Calculated properties

## F-terminated α-cristobalite SiO$_{2}$(101) (4.9 F nm⁻²), etch step (*O)2SiF2 + CF4(g) → (*O)SiF3 + *OCF3 (CF4 breaking the Si-O back bond; once the site has reacted with 1 HF), cell area 1.63 nm²
transition-state theory on rev-vdW-DF2//r²SCAN+rVV10 results
remark: r2SCAN+rVV10 missed its lab check on barriers
base-10 logarithm of the reaction rate in s⁻¹ per unoccupied site, starting from the gaseous reactant at 1 Torr and 25 °C: -49.8
base-10 logarithm of the reaction rate in s⁻¹ per unoccupied site, starting from the gaseous reactant at 1 Torr and 250 °C: -27.8
base-10 logarithm of the reaction rate in s⁻¹ per unoccupied site, starting from the gaseous reactant at 1 Torr and 600 °C: -15.8
log10 of the forward rate constant (s⁻¹) at 25 °C, starting from the adsorbed reactant: -41.8
log10 of the forward rate constant (s⁻¹) at 250 °C, starting from the adsorbed reactant: -19.0

## clean Si(111)-(2×2) with adatoms, reaction GeH4(g) → GeH3* + H* (dissociative adsorption; GeH3 goes to the Si adatom and H to the Si rest atom) at an adatom and the nearest rest atom (bare Si and bare Si), 1.54 nm² supercell
transition-state theory on r²SCAN+rVV10 results
remark: this method missed its lab check on barriers
log₁₀ of the rate of crossing the barrier from the gas, per free site, in s⁻¹, at p = 1 Torr and T = 400 °C: -0.2
log₁₀ of the rate of crossing the barrier from the gas, per free site, in s⁻¹, at p = 1 Torr and T = 600 °C: 0.8
log₁₀ of the rate of crossing the barrier from the gas, per free site, in s⁻¹, at p = 1 Torr and T = 800 °C: 1.4
log₁₀ of the rate of crossing the barrier from the gas, per free site, in s⁻¹, at p = 1 Torr and T = 1000 °C: 1.9
base-10 logarithm of the rate constant (s⁻¹) at 400 °C, with the adsorbed state as the initial state: 6.3
base-10 logarithm of the rate constant (s⁻¹) at 600 °C, with the adsorbed state as the initial state: 7.6